Calculated properties

With r2SCAN, we obtain for an O atom (bonded to 2 In, 1 Ga and 1 Zn; 2.92 Å from the defect) at interstitial H (charge +1; as a hydroxyl; nearest metals In at 2.5 Å, In at 2.5 Å, Zn at 2.6 Å, In at 2.7 Å and In at 2.7 Å) in low-density amorphous structure of InGaZnO4 at 4.75 grams per cubic centimetre (remark: not checked against measurements; a learned potential made the glass; without the cell's charged background, about 0.2 eV higher per unit of positive charge; with the core hole its sign may differ) an initial-state oxygen 1s core-electron binding energy minus its mean value in the film without defects of 0.22 eV and an initial-state O 1s core-level binding energy shift relative to the same atom in the defect-free structure of 0.25 eV.